Relaxed structures from a DFT study of an O vacancy near the interface of HfO2/SiO2 on Si(001)

They can include metastable forms and reference structures, such as a clean host or a free molecule. Learned potentials proposed many of the starting structures, and made any amorphous part.

A periodic cell (H8Hf66O259Si244, charge +1, net moment 1 μB), relaxed in HSE06:
577
Lattice="10.8885 10.8885 0 -10.8885 10.8885 0 1.0762 -0.3654 37.9438" pbc="T T T"
O -8.018 13.626 0.126
O -2.556 8.107 0.199
O 2.863 13.616 0.175
O -2.521 19.054 0.188
Si -1.411 9.256 0.27
Si 4.046 14.733 0.311
Si -6.852 14.76 0.262
Si -1.373 20.203 0.278
Si 1.607 1.749 0.413
Si 2.015 7.064 0.35
Si -6.761 9.407 0.434
Si 4.115 9.398 0.421
Si 2.038 17.952 0.389
Si -3.683 6.978 0.502
Si 1.618 12.61 0.477
Si -3.642 17.913 0.477
Si -1.703 3.582 0.621
Si -3.375 12.701 0.598
Si 7.52 12.689 0.597
Si -1.687 14.461 0.652
Si 0.259 8.146 1.548
Si 2.852 10.936 1.648
Si -8.045 10.963 1.617
Si 0.272 19.05 1.553
Si 3.036 5.474 1.699
Si 5.657 8.21 1.734
Si -2.394 10.906 1.71
Si 8.508 10.921 1.735
Si -5.211 13.698 1.655
Si 5.687 13.669 1.679
Si 3.046 16.354 1.732
Si -2.572 5.392 1.804
Si -5.24 8.204 1.755
Si -2.558 16.303 1.787
Si 0.117 2.779 1.854
Si 0.12 13.654 1.894
Si -1.09 6.797 2.996
Si -9.336 9.55 2.999
Si 1.539 9.53 3.006
Si -3.838 9.579 3.05
Si 7.052 9.581 3.048
Si -6.605 12.288 2.973
Si 4.29 12.268 2.997
Si -1.081 17.697 2.995
Si 1.576 4.175 3.062
Si -6.529 6.809 3.134
Si 4.36 6.811 3.107
Si -3.95 15.024 3.144
Si 1.58 15.057 3.086
Si -1.081 1.312 3.201
Si -3.95 4.115 3.167
Si -1.098 12.176 3.201
Si -2.522 2.719 4.441
Si 0.227 5.496 4.438
Si -7.959 8.202 4.386
Si -2.469 8.171 4.369
Si 2.93 8.191 4.381
Si -5.246 10.93 4.375
Si 5.65 10.919 4.392
Si -7.948 13.642 4.372
Si -2.532 13.61 4.424
Si 2.945 13.633 4.388
Si 0.227 16.39 4.443
Si -2.467 19.062 4.368
Si -5.23 5.475 4.542
Si 5.655 5.481 4.527
Si -10.612 10.846 4.495
Si 0.267 10.834 4.5
Si -1.14 4.101 5.772
Si 4.266 4.093 5.794
Si -3.815 6.843 5.803
Si 1.584 6.85 5.775
Si -1.14 9.498 5.797
Si 4.299 9.546 5.758
Si -6.586 9.556 5.755
Si -9.266 12.271 5.783
Si -3.896 12.265 5.77
Si 1.617 12.262 5.786
Si 7 12.26 5.78
Si -1.145 14.987 5.763
Si 4.268 14.976 5.806
Si -3.818 17.733 5.797
Si 1.583 17.746 5.777
Si -1.136 20.396 5.79
Si 0.228 2.735 7.127
Si 2.923 5.478 7.129
Si -5.213 8.201 7.13
Si 5.675 8.196 7.133
Si -2.516 10.895 7.103
Si 8.38 10.893 7.109
Si -5.24 13.627 7.131
Si 0.223 13.623 7.123
Si 5.653 13.623 7.138
Si 2.923 16.369 7.13
Si -2.481 5.456 7.161
Si 0.221 8.161 7.161
Si -7.922 10.915 7.154
Si 2.965 10.909 7.155
Si -2.485 16.343 7.154
Si 0.22 19.056 7.16
Si -1.157 1.368 8.469
Si -3.874 4.089 8.492
Si 1.575 4.12 8.483
Si -6.58 6.818 8.482
Si -1.13 6.812 8.532
Si 4.307 6.814 8.482
Si -9.303 9.538 8.49
Si 1.584 9.533 8.492
Si -3.849 9.556 8.492
Si 7.041 9.554 8.492
Si -6.561 12.275 8.516
Si -1.162 12.256 8.464
Si 4.328 12.271 8.516
Si -3.878 14.977 8.488
Si 1.572 15.01 8.478
Si -1.133 17.701 8.525
Si -2.527 2.712 9.847
Si 2.965 2.789 9.829
Si -7.924 8.187 9.849
Si 2.964 8.184 9.85
Si 0.179 10.873 9.816
Si 11.07 10.875 9.82
Si -2.53 13.6 9.842
Si 2.965 13.679 9.824
Si 0.224 5.445 9.878
Si 5.658 5.45 9.851
Si -5.228 5.453 9.851
Si -2.51 8.184 9.867
Si 8.379 8.183 9.866
Si -5.183 10.918 9.861
Si 5.707 10.915 9.861
Si 0.222 16.336 9.873
Si 1.575 1.383 11.063
Si 1.574 12.272 11.056
Si -1.19 4.088 11.186
Si -3.889 6.824 11.207
Si 1.598 6.824 11.209
Si 6.999 6.823 11.203
Si -6.521 9.538 11.188
Si 4.368 9.535 11.187
Si -1.191 14.977 11.179
Si 1.597 17.714 11.205
Si 4.326 4.109 11.26
Si -1.172 9.543 11.253
Si 9.718 9.543 11.252
Si -3.85 12.251 11.276
Si 7.039 12.251 11.276
Si 4.327 14.999 11.257
Si 0.186 2.656 12.421
Si -7.91 10.976 12.392
Si 2.979 10.977 12.384
Si 0.186 13.545 12.413
Si -2.539 5.469 12.557
Si 2.975 5.517 12.596
Si -5.196 8.185 12.623
Si 0.23 8.176 12.565
Si 5.693 8.18 12.621
Si -5.203 13.62 12.644
Si 5.686 13.622 12.642
Si -2.539 16.358 12.551
Si 2.976 16.409 12.592
Si 0.23 19.065 12.564
Si -2.548 10.852 12.685
Si 8.341 10.852 12.684
Si 1.54 4.045 13.697
Si -9.21 9.605 13.731
Si 1.68 9.608 13.724
Si 1.54 14.934 13.688
Si -1.148 6.819 13.916
Si -6.599 12.205 13.917
Si -1.088 12.214 13.906
Si 4.289 12.205 13.911
Si 9.798 12.212 13.912
Si -1.15 17.707 13.912
Si -3.866 4.128 14.004
Si -6.627 6.925 14.037
Si 4.265 6.919 14.038
Si -3.864 15.018 13.998
Si -3.873 9.483 14.141
Si 7.014 9.481 14.136
Si 2.629 13.407 15.044
Si 0.055 16.071 15.044
Si 0.57 0.184 15.149
Si 2.628 2.516 15.053
Si 0.051 5.18 15.052
Si 0.575 11.076 15.142
Si -2.155 2.971 15.164
Si -7.6 8.78 15.207
Si 3.292 8.777 15.195
Si -5.781 10.405 15.219
Si 5.107 10.405 15.213
Si -2.151 13.865 15.153
Si -5.022 5.769 15.297
Si 5.867 5.762 15.301
Si 8.246 7.844 15.446
Si -2.638 7.845 15.453
O 1.571 1.393 15.591
O 1.573 12.286 15.589
O -1.038 14.975 15.65
O -1.043 4.085 15.654
O -3.818 6.767 15.757
O 7.068 6.766 15.76
H 0.83 5.802 16.145
H 0.84 16.694 16.132
O 3.049 3.322 16.401
O 3.056 14.221 16.386
O 0.33 10.248 16.541
O -2.723 13.098 16.479
O 8.172 13.088 16.492
H -5.504 10.832 16.621
H 5.383 10.83 16.615
O 0.327 21.14 16.552
O 5.149 5.375 16.713
O 2.507 8.651 16.664
O 5.14 16.282 16.708
O 2.506 19.549 16.678
O -1.968 8.094 16.944
O -1.971 18.989 16.935
Si 1.302 9.361 17.505
Si 1.296 20.253 17.52
Si 2.58 3.381 17.943
Si 2.589 14.279 17.929
O -4.424 14.396 17.936
O 6.466 14.412 17.908
O -0.844 5.923 18.001
Si -3.02 13.595 17.983
Si 7.862 13.6 17.99
O -0.845 16.811 17.971
O 1.064 3.985 18.075
Si 5.312 4.621 18.119
O 1.069 14.876 18.059
Si 5.317 15.526 18.11
Si -1.083 7.514 18.181
O 0.354 8.251 18.202
Si -1.091 18.398 18.17
O 0.343 19.14 18.208
O -1.673 3.483 18.481
O 2.668 12.798 18.548
O -1.669 14.372 18.471
O 3.819 4.203 18.622
Si -0.392 4.496 18.637
O -8.234 12.792 18.569
O 3.824 15.103 18.614
Si -0.388 15.388 18.614
O -8.923 10.259 18.693
O 1.982 10.26 18.668
O -3.369 12.35 18.927
O 7.481 12.374 18.948
O 5.927 5.543 19.305
O -4.94 5.557 19.289
Si -8.836 11.649 19.517
Si 2.069 11.65 19.488
O -1.844 7.764 19.624
O -1.869 18.624 19.61
O 0.548 1.26 19.895
O -4.202 10.055 19.949
O 0.564 12.146 19.87
O 6.657 10.074 19.976
O -0.181 4.717 20.216
Si -3.336 11.414 20.222
Si 7.526 11.435 20.242
O -0.183 15.622 20.191
O -1.751 11.115 20.468
O 9.113 11.134 20.466
Si -4.509 5.172 20.801
O 2.937 11.48 20.837
Si -4.529 16.059 20.816
O -7.979 11.492 20.873
Si -0.482 11.903 21.046
Si -0.508 1.021 21.062
O -3.071 4.522 21.102
O -3.083 15.426 21.118
Si -1.68 7.983 21.221
Si -1.696 18.858 21.203
Hf -4.883 8.775 21.259
Hf 5.987 8.795 21.29
O 5.27 15.038 21.431
O -4.518 6.645 21.503
O 6.337 6.642 21.52
O -5.611 15.029 21.483
O -3.824 12.097 21.595
O 7.055 12.107 21.624
O -0.545 19.826 21.601
O 3.267 5.747 21.736
O -0.521 8.928 21.651
O 3.243 16.644 21.651
Hf -1.178 4.46 21.825
Hf -1.174 15.337 21.799
O -0.864 2.403 21.912
O -6.733 8.225 21.888
O -0.845 13.287 21.89
O 4.162 8.222 21.971
O -3.039 8.548 22.025
O 7.838 8.53 22.021
O -1.575 6.565 22.061
O -1.569 17.453 22.065
O 1.554 18.594 22.127
O 2.831 3.162 22.23
O 1.571 7.684 22.217
O 2.831 14.038 22.155
Si 3.875 15.252 22.176
Si 3.898 4.356 22.259
O 0.194 11.166 22.324
O 11.031 11.156 22.346
Si 3.029 7.169 22.441
Si 3.01 18.071 22.352
O -5.464 10.24 22.536
O 5.412 10.26 22.565
Hf 3.131 11.924 22.743
Hf -7.789 11.924 22.787
O 0.394 15.688 23.125
Hf 0.682 20.106 23.114
O 0.382 4.813 23.169
Hf 0.712 9.238 23.155
Hf -3.309 6.626 23.318
O -8.314 9.949 23.277
O 2.608 9.975 23.296
Hf -3.32 17.501 23.302
Hf -4.324 11.731 23.473
Hf 6.56 11.75 23.509
O -6.005 12.825 23.535
O 4.867 12.827 23.557
O 1.546 1.815 23.74
O 1.597 12.703 23.735
O -4.42 5.003 23.823
O 3.833 15.479 23.834
O 3.861 4.57 23.921
Hf -0.443 12.425 23.937
O -2.032 15.712 23.918
O -4.414 15.907 23.907
Hf -0.486 1.531 23.953
O -2.037 4.877 23.964
O -5.013 7.599 24.041
O -2.482 12.841 23.983
O 8.38 12.886 24.007
O 3.339 18.083 24.024
O 3.368 7.17 24.109
O 5.896 7.588 24.096
Hf -6.445 9.173 24.076
Hf 4.456 9.195 24.137
Hf 1.822 3.825 24.192
Hf 1.844 14.712 24.162
O 0.548 18.693 24.633
Hf -0.454 6.043 24.74
O 0.584 7.84 24.711
O -0.236 10.602 24.719
O 10.536 10.59 24.744
Hf -0.456 16.884 24.695
O -2.154 7.443 24.773
O -2.172 18.261 24.787
O -4.699 10.161 24.854
O 6.247 10.152 24.868
O -7.21 11.26 25.026
Hf -3.375 14.462 24.997
Hf 7.492 14.509 25.027
Hf 5.029 16.8 24.974
Hf 5.043 5.936 25.054
O 3.754 11.217 25.103
O 0.101 13.963 25.244
O 0.079 3.062 25.27
O 1.374 16.367 25.437
O 1.396 5.485 25.483
O -4.33 12.573 25.492
O 6.546 12.571 25.528
Hf -6.37 13.096 25.665
Hf 4.513 13.096 25.702
O 2.688 2.993 25.906
O 2.691 13.911 25.901
O 5.573 14.906 25.926
O -7.211 8.797 25.974
O 3.656 8.786 26.006
O -5.279 14.905 25.996
Hf 2.152 18.205 25.983
Hf 2.153 7.325 26.073
O -4.196 6.287 26.322
O 6.63 6.355 26.496
O -2.281 9.762 26.474
O 3.756 16.925 26.497
O -1.114 5.997 26.61
O -1.103 16.835 26.597
O 3.841 6.091 26.662
O 8.509 9.641 26.66
Hf -4.052 10.644 26.695
Hf 6.776 10.692 26.742
O 1.38 0.758 26.837
Hf 8.381 7.465 26.787
Hf -2.59 7.594 26.765
Hf -0.355 10.413 26.771
Hf 10.456 10.399 26.796
Hf -7.911 10.49 26.849
O 1.453 11.661 26.846
O 1.24 20.007 26.83
O -2.933 3.773 26.935
O 1.288 9.124 26.918
Hf 3.038 10.483 26.934
O -2.899 14.642 26.901
O -0.98 12.333 26.986
O 9.847 12.313 27.056
Hf 0.926 13.597 27.15
Hf 0.886 2.694 27.153
O -6.25 11.824 27.313
O 4.647 11.876 27.393
O -4.404 8.862 27.541
O 5.998 9.136 27.697
Hf -4.389 4.975 27.899
Hf -4.346 15.728 27.91
O -0.916 7.956 27.99
O 1.954 17.799 28.027
O -0.864 18.743 28.029
O 1.918 6.887 28.111
O -0.531 3.906 28.204
O -3.669 11.998 28.157
O 7.194 12.069 28.192
O -0.545 14.781 28.23
O 2.212 3.758 28.312
Hf -2.032 13.336 28.347
O 2.173 14.72 28.322
Hf 8.825 13.393 28.4
Hf 3.358 5.383 28.538
O -6.026 14.635 28.516
O 4.871 14.685 28.468
Hf 3.386 16.364 28.495
O -2.872 6.211 28.554
O -2.834 17.03 28.601
Hf -0.949 5.861 28.739
O -5.687 6.465 28.84
O -8.096 9.693 28.79
O -0.321 10.348 28.847
Hf -0.891 16.722 28.8
O 2.724 9.854 28.917
O 10.613 10.283 28.865
Hf 0.875 19.378 28.942
Hf 0.8 8.528 28.989
Hf -5.366 12.691 29.196
Hf 5.552 12.875 29.219
O 0.839 1.847 29.345
O 0.849 12.777 29.35
O -3.622 14.287 29.345
Hf -5.182 8.408 29.364
O 7.25 14.361 29.439
O 5.33 6.207 29.558
Hf 5.929 8.872 29.635
O -5.568 10.55 29.655
O 5.402 10.788 29.932
O -7.264 12.395 29.859
O 3.645 12.538 29.885
O 7.836 9.081 30.037
O 0.083 6.976 30.12
O 0.271 17.804 30.109
Hf 2.248 2.945 30.219
Hf 2.245 13.936 30.221
O 2.65 5.115 30.335
O 9.222 12.745 30.284
O -1.697 12.766 30.257
O -3.591 8.333 30.386
O 2.867 16.019 30.38
Hf -7.416 10.371 30.508
Hf 3.467 10.565 30.574
Hf 10.815 11.345 30.562
Hf -0.075 11.387 30.567
O -1.405 4.616 30.745
O 1.04 20.27 30.836
O -6.528 8.535 30.878
O 4.315 8.715 30.883
O 0.796 9.4 30.886
O -1.401 15.563 30.855
Si 5.777 6.085 31.182
O -5.088 13.292 31.213
O 5.791 13.449 31.275
Hf -3.016 14.134 31.333
Hf 7.871 14.086 31.443
O 6.581 7.519 31.457
O 1.866 0.878 31.614
Si 7.931 8.515 31.561
O 1.833 11.835 31.623
O -4.158 15.78 31.585
O 0.984 3.664 31.712
O 1.006 14.643 31.708
O 3.497 3.465 31.973
Si -0.393 4.479 31.981
Si -3.287 8.479 31.962
O -1.62 18.692 31.962
O -3.825 4.917 32.125
Hf 0.11 7.908 32.138
O 3.438 14.296 32.101
Si -0.345 15.455 32.072
Hf 0.373 18.803 32.138
O 4.488 6.198 32.187
O -1.863 7.855 32.232
O 9.773 10.835 32.21
O -1.097 10.983 32.247
O 2.16 7.293 32.252
O 2.424 18.139 32.276
Hf 2.391 5.232 32.382
O -3.521 10.009 32.406
O 7.432 9.716 32.528
Si -6.109 13.524 32.479
Si 4.758 13.504 32.533
Hf 2.516 16.118 32.489
O 0.242 5.815 32.611
O 7.736 12.46 32.58
O -3.082 12.673 32.646
O -4.483 7.619 32.75
O -7.71 9.873 32.702
O 3 9.907 32.681
O 0.354 16.777 32.665
O 4.152 12.009 32.835
Hf 3.799 8.049 32.855
O -6.725 12.073 32.88
O 4.703 16.835 32.922
Hf -6.786 8.001 32.954
Si 8.344 11.021 32.957
Si -2.531 11.195 32.952
Si -8.203 11.389 33.001
Si 2.616 11.436 33.021
O -1.202 3.561 33.084
Si -4.543 5.947 33.102
O -1.107 14.58 33.22
O -5.506 14.244 33.805
O 0.205 8.767 33.919
O 5.393 14.164 33.875
O 0.353 19.7 33.905
O 1.871 0.803 34.323
O 2.555 5.248 34.335
O 1.856 11.68 34.372
O 2.464 16.152 34.443
O -3.737 5.9 34.517
O 8.279 10.945 34.585
O -2.607 11.063 34.574
Si -0.943 3.435 34.751
O 3.478 7.619 34.754
O 3.552 18.531 34.819
Si -0.84 14.379 34.858
O 0.595 2.914 35.077
O 0.656 13.768 35.173
O 3.46 2.564 35.315
O -1.306 4.908 35.28
O -1.628 7.456 35.268
O 8.764 13.385 35.274
O -2.093 13.505 35.349
Si -5.802 13.739 35.343
O -1.461 18.442 35.296
Si 2.49 6.472 35.391
Si -0.14 8.14 35.355
O 3.489 13.373 35.373
Si 5.108 13.646 35.413
Si 0.002 19.16 35.381
Si 1.935 1.98 35.451
Si -2.435 6.073 35.49
O 6.195 12.424 35.529
O -4.685 12.542 35.497
Si 1.958 12.821 35.532
O -1.001 15.854 35.484
Si -2.173 17.009 35.513
Si 2.549 17.402 35.46
O 0.972 6.992 35.603
Si 7.808 12.111 35.595
Si -3.076 12.226 35.594
O 1.097 18.042 35.745
O -0.049 9.186 36.616
O -5.486 14.735 36.598
O 5.446 14.655 36.643
O 0.007 20.214 36.641
O 1.861 1.292 36.911
O 2.871 5.933 36.869
O 2.935 16.801 36.916
O -2.974 16.964 36.936
O -3.047 6.008 36.988
O 1.886 12.102 36.972
O -2.762 11.729 37.084
O 8.15 11.675 37.096
H -0.164 3.637 37.227
H -5.035 9.606 37.165
H 5.827 9.62 37.156
H -0.097 14.487 37.273
O -6.771 7.912 37.908
O 4.106 7.907 37.877
